{"compound": "substrate-free GeO2 film (tetragonal rutile, P42/mnm) with (101) orientation and 10 layers of cations", "system": "unpassivated", "method": "r2SCAN+rVV10", "remark": "not checked against measurements", "mean cation Bader charge in cation layer 1 (counted from the surface, mean of both faces) [e]": 2.45, "mean cation Bader charge in cation layer 2 (counted from the surface, mean of both faces) [e]": 2.59, "mean cation Bader charge in cation layer 3 (counted from the surface, mean of both faces) [e]": 2.59, "mean cation Bader charge in cation layer 4 (counted from the surface, mean of both faces) [e]": 2.59, "mean cation Bader charge in cation layer 5 (counted from the surface, mean of both faces) [e]": 2.59}
{"compound": "a free-standing (10-11) film of 6 cation layers cut from hexagonal (P-3m1) La2O3", "system": "indexed on a 3.9 × 3.9 × 6.1 Å cell, 2×1 cell, with 3 HF taken up on each face per 55 Å² cell", "method": "r2SCAN+rVV10", "remark": "not checked against measurements", "mean cation Bader charge in cation layer 1 (counted from the surface, mean of both faces) [e]": 2.17, "mean cation Bader charge in cation layer 2 (counted from the surface, mean of both faces) [e]": 2.10, "mean cation Bader charge in cation layer 3 (counted from the surface, mean of both faces) [e]": 2.08}
{"compound": "unsupported (110) nanosheet comprising 8 cationic layers of m-Hf0.5Zr0.5O2 (P21/c)", "system": "alternating planes of hafnium and zirconium, uptake of 1 HF per 38 Å² cell on each face", "method": "r2SCAN+rVV10", "remark": "not checked against measurements; sensitive to the arrangement of H", "mean cation Bader charge in cation layer 1 (counted from the face with the higher vacuum level) [e]": 2.64, "mean cation Bader charge in cation layer 2 (counted from the face with the higher vacuum level) [e]": 2.67, "mean cation Bader charge in cation layer 3 (counted from the face with the higher vacuum level) [e]": 2.66, "mean cation Bader charge in cation layer 4 (counted from the face with the higher vacuum level) [e]": 2.66, "mean cation Bader charge in cation layer 5 (counted from the face with the higher vacuum level) [e]": 2.66, "mean cation Bader charge in cation layer 6 (counted from the face with the higher vacuum level) [e]": 2.66}
{"compound": "free-standing (011) slab of polar orthorhombic (Pca21) ZrO2 with 8 cation layers", "system": "polar axis: c, biaxial strain: -3%, adsorbates: none", "method": "r2SCAN+rVV10", "remark": "not checked against measurements; it may have no barrier to the lower form; only metastable", "mean cation Bader charge in cation layer 1 (counted from the polarization's positive face) [e]": 2.58, "mean cation Bader charge in cation layer 2 (counted from the polarization's positive face) [e]": 2.64, "mean cation Bader charge in cation layer 3 (counted from the polarization's positive face) [e]": 2.67, "mean cation Bader charge in cation layer 4 (counted from the polarization's positive face) [e]": 2.68, "mean cation Bader charge in cation layer 5 (counted from the polarization's positive face) [e]": 2.68, "mean cation Bader charge in cation layer 6 (counted from the polarization's positive face) [e]": 2.68}
{"compound": "free-standing rs-AlN(110) (bulk space group Fm-3m, thickness of 10 cation layers)", "system": "2×2 slab, coverage of 2 HF per 46 Å² on each face", "method": "r2SCAN+rVV10", "remark": "not checked against measurements", "mean cation Bader charge in cation layer 1 (counted from the surface, mean of both faces) [e]": 2.43, "mean cation Bader charge in cation layer 2 (counted from the surface, mean of both faces) [e]": 2.46, "mean cation Bader charge in cation layer 3 (counted from the surface, mean of both faces) [e]": 2.47, "mean cation Bader charge in cation layer 4 (counted from the surface, mean of both faces) [e]": 2.47, "mean cation Bader charge in cation layer 5 (counted from the surface, mean of both faces) [e]": 2.47}